Simulation summary

SCAN gives monoclinic ZrSnBr$_{6}$ [C2/m] (remark: doubtful: it includes the strain energy of another functional's geometry) an enthalpy of formation of -1.41 eV per atom.

MS2 predicts that cubic palladium monotelluride [F$\bar{4}$3m] has a density of states N(E) averaged over approximately E$_{F}$ ± 0.2 eV of 0.777 states/eV per atom, an average electron speed at the Fermi level of 7.695 10⁵ m/s and a total energy with respect to the P63/mmc structure of 291.6 meV per atom.

PBEsol gives rhombohedral Cu$_{2}$Rh$_{6}$Ca$_{3}$Ba [R3m] a cell volume per atom of 17.5 A^3/atom.

HSE06 predicts that hexagonal V$_{4}$C$_{2}$AsSe [P$\bar{6}$m2] has a density of states N(E) averaged over approximately E$_{F}$ ± 0.2 eV of 0.389 states/eV per atom.

r²SCAN+SOC predicts that trigonal VBaNaF$_{6}$ [P312] has a total magnetic moment per atom of 0.22 μB per atom.

r2SCAN gives Mn3B [Pnma] a density of states N(E) averaged over approximately E$_{F}$ ± 0.4 eV of 0.541 states/eV per atom, a spin polarisation near the Fermi level of -27.02 % and a maximum atom-resolved spin moment of 3.367 Bohr magnetons.

PET-OMAD-S (machine-learned potential) gives trigonal CdHgMgS$_{3}$ [P3m1] an enthalpy of formation of -0.74 eV per atom.

r2SCAN gives K2MnS2 [Ibam] (-0.75% uniaxial strain along [100]) a maximum first-shell bond length around sulfur of 2.439 Å and a mean ε$_{trans}$ of 0.254 %.

r2SCAN predicts that La4CoPdSn8 [Cm] has an average Co-site bond length (5 nearest neighbors) of 2.532 Å.

PET-OMAD-S (machine-learned potential) predicts that orthorhombic AlPt$_{2}$ [Pmma] (+3% biaxial strain in the (001) plane, other dimensions held) has a strain energy per atom of 35.68 meV per atom and a ⟨σ$_{∥}$⟩ (tension positive) of 12.17 GPa.

MACE-MPA-0 (machine-learned potential) gives tetragonal Cr$_{2}$Ca$_{2}$O$_{5}$ [P4/mmm] (remark: not the ground state) a lowest zone-center optical phonon frequency (negative if imaginary) of -98.03 cm^-1.

PBEsol predicts that tetragonal CuFr$_{2}$Cl$_{5}$ [P4/mmm] (+1.5% biaxial strain in the (001) plane, other dimensions held) (remark: doubtful: the k-mesh, or the interpolation on it, may be too coarse) has a maximum atom-resolved spin moment of 0.292 Bohr magnetons.